Crystal  Space group  Case  Functional  Remark  Energy of substitution [eV]
Ge6 Si1 Sn1  #156  aluminum-on-tin substitution, 1 in 4  DFT (PBEsol)  -  -0.19
tetragonal SnO  -  gallium-on-tin substitution, under -0.75% of biaxial strain in the (001) plane, 1 in 16  rVV10  doubtful: it includes the strain energy of another functional's geometry  0.51
S4 Ta1 W1  #164  scandium-on-tantalum substitution, 1 in 6  PBE+D3(BJ)  -  0.00
Pb2CuTeO6  I4/m  P substituting for O (1-fold site), 1 in 30  SevenNet-l3i5 (machine-learned potential)  -  2.69
CrPtSe4  P-3m1  Sb substituting for Se (next to 3 Cr), 1 in 16  SevenNet-l3i5 (machine-learned potential)  doubtful: it includes the strain energy of another functional's geometry  0.94
Ge1 O8 Si3  #65  aluminum-on-silicon substitution (site 2 of 2), 1 in 6  DFT (PBE)  -  0.70
CoNiSi4  P4/mmm  Fe substituting for Ni, 1 in 4  MACE-MPA-0 (machine-learned potential)  -  0.22
Si1 Sn1  #156  antimony-on-tin substitution (next to 3 Si and 1 Sn), 1 in 12  DFT (PBE)  -  0.56
Si4 Ti1 W1  #22  hafnium-on-titanium substitution, 1 in 6  PET-OMAD-S (machine-learned potential)  -  0.52
TiIrO4  Cmmm  Al substituting for Ir, 1 in 4  DFT (PBEsol)  -  -5.75
Al1 As1 In5 P5  #156  gallium-on-aluminum substitution, 1 in 4  r2SCAN meta-GGA  -  0.51
anti-CdI2-type Ta$_{2}$C  -  tungsten-on-tantalum substitution, 1 in 18  DFT (PBE)  doubtful: it includes the strain energy of another functional's geometry  0.81
Hf3 N4 Zr1  #221  sulfur-on-nitrogen substitution (next to 4 Hf and 2 Zr), 1 in 16  DFT (PBEsol)  doubtful  2.89
rutile TiO2  P42/mnm  N substituting for O, under -1.2% of biaxial strain in the (001) plane, 1 in 16  SevenNet-0+D3(BJ) (machine-learned potential)  -  4.42
Hf1 Se4 Ta1  #164  sulfur-on-selenium substitution (next to 3 Hf), 1 in 16  PET-OMat-S (machine-learned potential)  doubtful: it includes the strain energy of another functional's geometry  -0.44
Ge1 Si9  #160  arsenic-on-silicon substitution (site 9 of 9), 1 in 36  DFT-LDA  -  0.31
C1 Sn1  #156  antimony-on-tin substitution (site 1 of 5), 1 in 15  revPBE+D3(BJ)  doubtful: it includes the strain energy of another functional's geometry  1.72
Al3 As1 Ga1 P3  #25  tin-on-gallium substitution, 1 in 4  DFT (PBE)  -  1.65
phenacite-type Ge$_{3}$N$_{4}$  -  aluminum-on-germanium substitution, 1 in 12  PET-OMat-S (machine-learned potential)  -  -1.60
C2 Si1 Ta1  #186  indium-on-silicon substitution, 1 in 8  rSCAN  doubtful: it includes the strain energy of another functional's geometry  1.54
Hf2 S1 Se2 Te1  #156  antimony-on-tellurium substitution, 1 in 4  optB88-vdW  -  1.30
G-phase Ti$_{6}$Ni$_{16}$Ge$_{7}$  -  hafnium-on-titanium substitution, 1 in 6  r2SCAN meta-GGA  doubtful: it includes the strain energy of another functional's geometry  -0.41
Al3 Ga5 N8  #156  mercury-on-gallium substitution (site 2 of 5), 1 in 15  DFT-LDA  doubtful: it includes the strain energy of another functional's geometry  5.09
GeSi3  P2/m  Al substituting for Si (next to 1 Ge and 3 Si), 1 in 24  DFT (PBEsol)  -  0.77
F4 Sn1 Sr1  #166  hydrogen-on-fluorine substitution (next to 3 Sn and 1 Sr), 1 in 16  PBEsol+D3(BJ)  doubtful: it includes the strain energy of another functional's geometry  4.68
Si3 Ta5  #69  germanium-on-silicon substitution (9-fold site), 1 in 12  DFT (PBE)  doubtful: it includes the strain energy of another functional's geometry  0.90
C1 Si1  #156  antimony-on-silicon substitution (site 2 of 5), 1 in 20  r2SCAN meta-GGA  doubtful: it includes the strain energy of another functional's geometry  5.03
La3 Sn4  #11  gallium-on-tin substitution (next to 7 La and 2 Sn), 1 in 16  r2SCAN+rVV10  doubtful: it includes the strain energy of another functional's geometry  0.58
Al2 Cu1  #164  silver-on-copper substitution, under +2% of biaxial strain in the (0001) plane ({111} on the underlying cubic axes), 1 in 9  DFT (PBE)  doubtful: it includes the strain energy of another functional's geometry  0.28
In3 P1 Sb2  #156  lead-on-indium substitution (next to 4 Sb), 1 in 12  r2SCAN meta-GGA  -  1.07
ThCr2Si2-type BaPd$_{2}$As$_{2}$  -  strontium-on-barium substitution, 1 in 5  DFT (PBE)  -  -0.02
C2 Pb1 Si1  #156  gallium-on-silicon substitution (site 2 of 3), 1 in 9  SCAN  doubtful: it includes the strain energy of another functional's geometry  0.91